When hexagonal SiC (4H, P6₃mc) containing 7.6×10²⁰ Sn atoms/cm³ in place of 1.56% of the C atoms (neutral dopant in a periodic supercell, hexagonal site with 4 Si neighbors, undoped r2SCAN lattice parameters, 3m site symmetry, without SOC) is calculated with HSE06 on r2SCAN geometries (remark: not checked against measurements; another form is close in energy, and other methods may prefer it), the shift of the valence band edge on doping (aligned at the host's cores) is -0.147 eV, the spectral weight kept by the valence band edge is 80 %, the share of the valence band edge on Sn is 1.7 %, the shift of the conduction band edge on doping (aligned at the host's cores) is -0.039 eV, the spectral weight kept by the conduction band edge is 93 % and the share of the conduction band edge on Sn is 2.3 %. We ran RPBE on rescaled rev-vdW-DF2 geometries on Mo/Si-terminated tetragonal MoSi2(110) with one Si atom 2.3 Å below the surface replaced by Zn (remark: the same calculation in rev-vdW-DF2 missed its lab check on pure metals) and found that its substitution energy (Zn taken from solid Zn, Si returned to solid Si) is 1.32 eV and its segregation energy (from the like site 4.5 Å deep, negative if this site is favored) is 0.10 eV. We ran r2SCAN+rVV10 in VASP on CoCp2 adsorbed on TiN(111), with a full layer of O in the places of the next N, and H on one O in three (molecular adsorption, coverage 1.08 nm⁻²) (remark: not checked against measurements; an idealized termination) and found that its adsorption energy (negative if bound) is -0.94 eV. When a C atom (bonded to 3 H and Si; one of 3 alike) of intact adsorbed SiMe3(NMe2) on adsorbate-free Mo (110) facet (adsorbate coverage of 0.89 per nm²) is calculated with r2SCAN ΔSCF on r2SCAN+rVV10 geometries (remark: not checked against measurements; at best metastable, as a reacted form is lower), the core-level C 1s binding-energy shift (relative to C bonded to 3 H and Si in gaseous SiMe3(NMe2), after adding the adsorbate-free surface's work function) is -0.65 eV, the initial-state part of the C 1s shift (relative to C bonded to 3 H and Si in gaseous SiMe3(NMe2), after adding the adsorbate-free surface's work function) is 1.71 eV and the final-state (screening) part of the C 1s shift (relative to C bonded to 3 H and Si in gaseous SiMe3(NMe2), after adding the adsorbate-free surface's work function) is -2.36 eV. When the oxidation of the SiGe model compound GeH(SiH3)F–H at the Ge–H bond with HO2⁻ in aqueous solution (extra explicit H2O: 3, etchant: 1 mol/L, reaction type: multistep oxidation) is calculated with ωB97M-V/SMD//B3LYP-D4 (remark: this method missed its lab check; no saddle was found, so a constrained structure stands in for it), the electronic energy of the first transition state relative to the separated reactants (Ge-O forms) is -23.8 kJ/mol. When a P atom (in ClP; bonded to Cl, and to 3 Ir of the surface) of reacted PCl3 (split into ClP (on Ir) and 2 × Cl (on Ir)) on adsorbate-free Ir (111) facet (adsorbate coverage of 0.98 per nm²) is calculated with PBEsol ΔSCF on r2SCAN+rVV10 geometries (remark: its lab check passed, but had no case like this; other products may be lower), the core-level P 2p3/2 binding energy (from the Fermi level, calibrated to one measured line) is 130.17 eV. When the first transition state in the aqueous cleavage of the Si-N bond of Si(OH)3-NH2 (a cluster model of silicon nitride) by OH⁻ (no further explicit waters, etchant at 1 mol/L, associative path; at this point: Si-O forms) is calculated with ωB97M-V/SMD//B3LYP-D4, the Si-N Wiberg bond order (bond to the leaving group) is 0.45, the intrinsic atomic orbital charge on the central Si is 1.82 e, the intrinsic atomic orbital charge on the leaving N is -0.78 e and the Si-O Wiberg bond order (forming bond) is 0.16. We ran hybrid DFT (HSE06) on O_i in a-In-Ga-Zn-O (In:Ga:Zn = 1:1:4) (at a site where it rests at charge 0 as a peroxide ion, with O bonded to Zn at 2.09 Å, Zn at 2.48 Å, In at 2.58 Å, and O bonded to Zn at 2.07 Å, In at 2.20 Å, In at 2.23 Å) (remark: a learned potential made the glass; not checked against measurements, and a related check on crystals missed; one site in one model) and found that its transition level above valence band (0/-2) is 1.41 eV. We ran DFT (r2SCAN) on a vacant O site in sapphire (aluminium oxide) (M_tot = 1 μ_B at q = -1, M_tot = 0 μ_B at q = -2) (remark: one charge is never the lowest (negative U); one charge would lose its carrier to a band; such barriers missed their lab check, and real ones can be far lower) and found that its classical capture barrier from the configuration-coordinate curves (electron capture at charge -1) is 0.36 eV. We ran rev-vdW-DF2 on copper and found that its shortest Cu-Cu distance is 2.551 Å. When the gas-phase dissociation AsFCl2 → AsFCl + Cl is calculated with B2GP-PLYP-D3(BJ)//ωB97X-D3(BJ) (remark: not checked against measurements), the bond dissociation energy at 0 K is 3.25 eV. When P at the Si position next to the H interstitial in sinoite (disilicon dinitride oxide) (q = -2) is calculated with DFT (r2SCAN) (remark: such values missed their lab check), the initial-state O 1s binding-energy shift from the perfect crystal (one atom 4.2 Å from the defect's centre) is -1.55 eV and the initial-state N 1s binding-energy shift from the perfect crystal (one atom 4.3 Å from the defect's centre) is -1.57 eV. When an In atom (bonded to 5 O; to 6 O without the defect; 2.47 Å from the defect) at an O vacancy (charge +2; the missing O was bonded to 2 In and 2 Zn; nearest metals Zn at 2.2 Å, Zn at 2.4 Å, In at 2.5 Å, In at 2.7 Å and Ga at 2.9 Å) in In-Ga-Zn oxide (amorphous, 2:1:1 metal atomic ratio) is calculated with DFT (r2SCAN) (remark: not checked against measurements; a learned potential made the glass; includes a lasting rearrangement of the glass; without the cell's charged background, about 0.2 eV higher per unit of positive charge; with the core hole its sign may differ), the initial-state In 1s binding-energy shift (relative to its element's mean in the defect-free film) is -0.10 eV and the initial-state In 1s binding-energy shift (relative to the same atom without the defect) is 0.49 eV. When Cl adatom layer on RhAl(110) terminated by both Al and Rh atoms (in-plane cell area 1.01 nm²) is calculated with RPBE//rev-vdW-DF2 (remark: not checked against measurements; the surface itself rearranges), the mean formation energy per adsorbate (9.9 per nm², against Cl2(g)) is -1.21 eV. We ran HSE06-D3(BJ)//r2SCAN+rVV10 on the ligand transfer Cl* + HCOOH → HCOO* + HCl, which hands HCOO to a top Mg atom (originally bonded to 5 Cl) on (10-14)-oriented MgCl2 surface (surface area of 1.56 nm² per cell) (remark: not checked against measurements) and found that its adsorption energy before reaction (negative if bound) is -1.03 eV, its reaction energy (from the separated reactants to the separated products) is 0.07 eV, its reaction energy (from the separated reactants to the adsorbed products, before desorption) is -0.25 eV, its desorption energy of the gaseous product is 0.32 eV and its reaction energy (from the separated reactants to the separated products, in the surface's lowest form found) is -0.07 eV. We ran r2SCAN+rVV10 on Pca2₁ HfO2 with Al on 12.5% and Nb on 12.5% of the cation sites (no applied stress, one SQS realization with cell contents Hf24Al4Nb4O64) (remark: not checked against measurements) and found that its mean optical permittivity is 4.76. When the P interstitial in low quartz (silicon dioxide) (under the most favourable growth conditions for the dopant, Δμ_P = 0 eV relative to the elemental phase) is calculated with r2SCAN with HSE06 band edges (remark: a lower state may be missing; not checked against measurements), the formation energy with Fermi level at valence band top (charge +1) is 1.31 eV, the formation energy with Fermi level at valence band top (charge 0) is 4.64 eV, the formation energy with Fermi level at valence band top (charge -1) is 9.91 eV, the formation energy with Fermi level at valence band top (charge -2) is 17.20 eV and the formation energy with Fermi level in mid gap is 4.64 eV. We ran hybrid DFT (HSE06) on wurtzite AlN with La on 33.3% of the cation sites (stress-free, one quasi-random Al32La16N48 cell) and found that its static permittivity perpendicular to c (at fixed strain) is 15.17 and its static permittivity along c (at fixed strain) is 17.49. We ran rev-vdW-DF2//r2SCAN+rVV10 on the reaction Ge2H6(g) + H* → GeH3* + GeH4(g) (exchange with a surface group; the molecule's Ge atom gives one of its own H atoms to the leaving group, and takes the surface's) at a surface Ge atom next to Ge on H-covered Si(001)-2×1 (2.36 nm² cell) (remark: not checked against measurements) and found that its activation barrier (from the adsorbed state) is 1.44 eV, its transition-state energy (relative to the separated reactants) is 1.10 eV, its reverse barrier (from the adsorbed products) is 1.59 eV and its overall barrier (largest rise from any state to a later one, desorption included) is 1.44 eV. We ran CCSD(T)//ωB97X-D3(BJ) on electron-impact cracking of SiCl(OSiH3) gas to Si(OSiH3)⁺ + Cl + 2e⁻ (remark: not checked against measurements) and found that its thermochemical threshold energy at 0 K is 10.86 eV. We ran r2SCAN+rVV10//rev-vdW-DF2 on the reaction Ru(EtCp)(dmpd)* → Ru(cyclo[C(CHCH3)CHCHCHCH])(dmpd)* + H* on Ru(0001) precovered with 3.8 NH per nm² (1.59 nm² cell, dmpd: 2,4-dimethylpentadienyl) (remark: the same calculation in rev-vdW-DF2 missed its lab check on clean surfaces' barriers; any barrier to entering the layer is left out) and found that its energy of the transition state relative to the gas-phase reactant is -0.65 eV. We ran r2SCAN-D4/SMD//B3LYP-D4 on HF attack on cluster-modeled low-k organosilicate (SiF3-CH3) in water with Si-C bond rupture (no further explicit waters, etchant at 1 mol/L, direct path with no adduct) (remark: this method missed its lab check) and found that its Gibbs energy barrier at 25 °C (largest rise from the reactants or any minimum reached first) is 150.3 kJ/mol and its log10 of the Eyring rate per bond in s⁻¹ (25 °C, 1 mol/L of etchant) is -13.5. When gaseous WH3⁻ (quintet, anion of: tungsten trihydride) is calculated with ωB97X-D3(BJ), the shortest W-H distance (center to ligand) is 1.788 Å, the longest W-H distance (center to ligand) is 1.875 Å, the smallest H-W-H angle is 90 degrees and the largest H-W-H angle is 135 degrees. We ran rev-vdW-DF2//r2SCAN+rVV10 on the removal of one surface atom as AlO(g) on O-covered Al(110) at a coverage of 4.4 O atoms/nm², starting from the clean surface (surface area of 0.90 nm² per cell) (remark: not checked against measurements; a rebuilt layer, which a real surface needn't reach; an upper bound) and found that its removal energy (at the easiest site found, with any ligands taken from the surface) is 5.80 eV.